DFT results

crystal  symmetry  case  measured  theory  remark  result
Na3As-type Rb₃Sb (0001) surface  -  film thickness 11.1 Å  bulk Rb3Sb (β, Fm-3m): band gap = 1.0 eV  revPBE+D3(BJ)  -  calculated direct gap Eg,dir 0.546 eV
B₂NP  R3m  -  -  PBE  doubtful: it includes the strain energy of another functional's geometry  formation energy from the elements -0.28 eV atom⁻¹
hcp Ru (0001) surface  P6₃/mmc  film thickness 12.9 Å  -  PBE  -  electronic density of states near the Fermi level (within about 0.2 eV) 1.035 states/eV per atom
Cr5P4I4  P3m1  S substituting for I (3-fold site), 1 in 8  -  PBEsol  -  electronic density of states near the Fermi level (within about 0.4 eV) 0.376 states/eV per atom; DOS spin polarization near EF 32.89 %; total magnetization of the cell 24.44 μB; highest spin magnetic moment among all atomic sites 2.408 μB
Zn3S2Se  Cc  (010) surface, 17.2 Å film  -  HSE06@PBE  -  electron affinity (EA) 3.23 eV
ordered Si₀.₅Ge₁.₅N₂O  P1  -  -  MACE-MPA-0 (machine-learned potential)  -  V/N 13.7 Å^3/atom
zinc-blende InP  F-43m  (110) surface, 6.2 Å film  surface energy = 0.86 J/m² ((110) face, fracture surface energy)  PBEsol  -  γ_surf 0.73 J/m²
Al₄HfZrC₅  R3m  neutral point defect Va_C (site 1 of 5), 33-atom host supercell, chemical potentials taken from the elemental phases  -  PBEsol  -  formation energy E_f 0.93 eV
ZrTiSi2  Pmc21  (010) surface, 10.3 Å film  -  PET-OMat-S (machine-learned potential)  -  γ_surf 2.14 J/m²
LaScSi  I4/mmm  (100) surface, 6.5 Å film  -  PBE  -  average nearest-neighbour interatomic distance 2.918 Å; separation of the film's two opposite outermost atomic planes 4.980 Å; min. internuclear distance 2.740 Å
InGa₂As₃  I-4m2  -  -  PET-MAD-S 1.6 (machine-learned potential)  -  V/N 24.6 Å^3/atom
Nb2WMo2  Fmm2  -  -  PBE  -  electronic density of states near the Fermi level (within about 0.4 eV) 0.645 states/eV per atom
Sr₃CrN₃  P6₃/m  -  -  PET-OMat-S (machine-learned potential)  -  V/N 20.3 Å^3/atom
AlGaSbBi  I2₁2₁2₁  -  -  PBE  -  ρ 5.591 g/cm^3; average nearest-neighbour interatomic distance 2.724 Å; lattice parameter a 6.335 Å; cell parameter along the b axis 6.335 Å; c-axis lattice parameter 12.65 Å; average distance d_avg from Ga to the 4 nearest atoms 2.744 Å
ferroelectric LiNbO₃ (11-20) surface  R3c  film thickness 5.1 Å  -  HSE06@PBE  -  ionisation energy 7.79 eV
SnCuO2  -  Ga substituting for Cu in a sheet, 11.1% Ga  -  PBE  -  electronic density of states near the Fermi level (within about 0.4 eV) 0.230 states/eV per atom